Si5Se6 (space group C2/m) by DFT (PBEsol) -> density of states N(E) averaged over approximately E_F ± 0.4 eV 0.339 states/eV per atom
Sn4Cu3Ag9 (space group Pm), ε_biax = -1.5% in the (010) plane by DFT (r2SCAN) -> density of states N(E) averaged over approximately E_F ± 0.4 eV 0.234 states/eV per atom, average in-plane stress (σ_xx + σ_yy)/2 (tensile > 0) -2.120 GPa
W4SiC (space group P4/mcc) by r2SCAN-L -> density of states N(E) averaged over approximately E_F ± 0.4 eV 0.530 states/eV per atom
Ga10NiLa2 (space group I4/mmm), ε_biax = +3% in the (100) plane by OFR2 -> density of states N(E) averaged over approximately E_F ± 0.4 eV 0.282 states/eV per atom